Simulation summary

| Crystal | System | Theory | Remark | Result | experimental value |
|---|---|---|---|---|---|
| Cu(111) on WSi2(001) (molybdenum disilicide structure) | - | r2SCAN+rVV10 | - | work of separation W_sep 3.34 J/m^2; work of adhesion (capped at twice the metal surface energy) 3.34 J/m^2; wetting angle 37 degrees; interface distance d_int 1.87 Å | - |
| I-42d AgAlTe2 (110) on a P2_1/c As2Se3 (010) substrate | - | r2SCAN+rVV10 | - | work of separation W_sep 0.28 J/m^2; minimum interfacial distance 2.46 Å; interfacial dipole shift 0.55 eV | - |
| a-Ta2O5 gate dielectric on MoSe2 monolayer | - | r2SCAN with hybrid band edges | a learned potential made the glass; this method failed its lab check | CBO (barrier for electrons) 0.66 eV; VBO (barrier for holes) 3.221 eV | - |
| P63/mmc Ti2AlC(0001) on F-43m CuBr(110) | - | r2SCAN+rVV10 | - | minimum interfacial distance 2.52 Å; interfacial dipole shift 0.53 eV | - |
| P6_3/mmc NbSe2 (0001) on a Pm-3m Pd3Sn (100) substrate | - | r2SCAN+rVV10 | - | work of separation W_sep 1.68 J/m^2; minimum interfacial distance 2.45 Å; contact potential difference 0.80 eV | - |
| substitutional As on the Ge/Si site at the Ti5Si3(0001)/Si0.5Ge0.5(111) interface | impurity sheet density 1.88×10¹⁴ cm⁻² | HSE | another sort of site lies lower; an idealized interface; the same calculation in r2SCAN failed its lab check | ΔφBn, doped minus clean interface -0.02 eV | - |
| PdSi deposited on ZnTe (110) | - | r2SCAN with HSE06 band edges | this method failed a lab check: a barrier's change between two contacts on one III–V crystal; this method failed a lab check: a barrier's change between two nitrides or other such compounds on Si or Ge | n-type SBH 1.17 eV; p-type SBH 0.79 eV | - |
| junction between AlSb and GaSb, pseudomorphic on In0.1875Ga0.8125Sb(001) | - | HSE06+SOC | - | conduction band discontinuity ΔEc (positive if higher in GaSb) -0.576 eV; valence band discontinuity ΔEv (positive if higher in AlSb) -0.511 eV; computed Eg(AlSb) 1.504 eV; computed Eg(GaSb) 0.417 eV | the interface of GaSb with AlSb: conduction band offset = 0.487 eV (AlSb's edge is the higher, 300 K), valence band offset = 0.4 eV (GaSb's edge is the higher, superlattice) |
| WIr deposited on α-Ga2O3 (0001) | - | r²SCAN | - | areal energy density of the interface 1.67 J/m^2 | - |
| a-Be0.9Ti0.1O1.1 gate dielectric on Ge | - | dielectric-dependent PBE0 | a learned potential made the glass; this method failed its lab check | computed Eg of the dielectric 6.679 eV | - |
| Cu3Au(111) on Nb-ended Nb2AlC(0001) (211 MAX structure) | - | r2SCAN+rVV10 | - | work of separation W_sep 4.17 J/m^2; work of adhesion (capped at twice the metal surface energy) 3.26 J/m^2; wetting angle 0 degrees; interface distance d_int 2.26 Å | - |
| Fm-3m VN (100) on a Fd-3m Ge (100) substrate | - | r2SCAN+rVV10 | - | minimum interfacial distance 2.55 Å; interfacial dipole shift -0.84 eV | - |
| junction between Al0.1875Ga0.8125N and In0.125Al0.75Ga0.125N, pseudomorphic on GaN(0001) | - | HSE06+SOC | this method failed a lab check: barrier for holes | valence band discontinuity ΔEv (positive if higher in Al0.1875Ga0.8125N) 0.218 eV | - |
| Fddd Sc2S3 (001) on an I-42d CuAlTe2 (110) substrate | - | r2SCAN+rVV10 | - | work of separation W_sep 0.34 J/m^2; minimum interfacial distance 2.28 Å; interfacial dipole shift -0.49 eV | - |
| Au3Ni on amorphous Al2O3 | - | r²SCAN | a learned potential made the glass | vacuum work function of the separated metal slab 5.046 eV; unrelaxed work of separation 0.747 J/m^2 | - |
| junction between AlAs0.4375Sb0.5625 and Zn0.625Cd0.125Mg0.25S0.3125Te0.6875, pseudomorphic on InAs(110) | - | HSE06+SOC | this method failed a lab check: barrier for electrons | conduction band discontinuity ΔEc (positive if higher in Zn0.625Cd0.125Mg0.25S0.3125Te0.6875) -0.424 eV | - |
| Pm-3m TbHg (100) on a Pnna GeAsSe (001) substrate | - | r2SCAN+rVV10 | - | minimum interfacial distance 2.77 Å; interfacial dipole shift -1.83 eV | - |
| I41/a CaMoO4(001) on P42/nmc ZrO2(001) | - | r2SCAN+rVV10 | - | work of separation W_sep 2.08 J/m^2; minimum interfacial distance 2.36 Å; interfacial dipole shift -0.71 eV | - |
| Fm-3m TaC (100) on a P4/mmm SrNb4O6 (001) substrate | - | r2SCAN+rVV10 | - | work of separation W_sep 1.11 J/m^2; minimum interfacial distance 2.34 Å; contact potential difference 0.72 eV | - |
| Ni(111) on Hf-ended SrHfO3(101) (orthorhombic perovskite structure) | - | r2SCAN+rVV10 | this method failed a lab check: a work of adhesion's change between two substrates | work of separation W_sep 1.62 J/m^2; work of adhesion (capped at twice the metal surface energy) 1.62 J/m^2; wetting angle 110 degrees | - |
| junction between β-Al1.5In0.5O3 and β-Ga2O3, pseudomorphic on β-Al1.5In0.5O3(010) | - | a dielectric-dependent hybrid+SOC | this method failed a lab check: barrier for holes | valence band discontinuity ΔEv (positive if higher in β-Al1.5In0.5O3) -0.249 eV | - |
| F-43m TiNiSn (100) with a P4_2/nmc HfO2 (001) overlayer | - | r2SCAN+rVV10 with HSE06 band edges | - | valence band discontinuity ΔEv (positive if higher in HfO2) -3.93 eV; conduction band discontinuity ΔEc (positive if higher in HfO2) 1.78 eV | - |
| WGe2 on 6H-SiC(0001) | - | r2SCAN with HSE06 band edges | this method failed its lab check | n-type SBH 1.29 eV; p-type SBH 1.62 eV | - |
| Li deposited on AlGaN2 (10-10) | - | r2SCAN with HSE06 band edges | this method failed its lab check | n-type SBH 1.89 eV; p-type SBH 2.29 eV | - |